{"compound": "ordered Mg₀.₂₅Zn₀.₇₅Se", "space_group": "P4̄3m", "system": "B-on-Se substitution (B_Se), an ordered alloy", "method": "DD-RSH-CAM", "remark": "this charge state isn't settled", "nearest-neighbour B–Zn distance, charge state -2 [angstrom]": 2.04, "boron displacement from the lattice site in the -2 charge state [angstrom]": 0.13}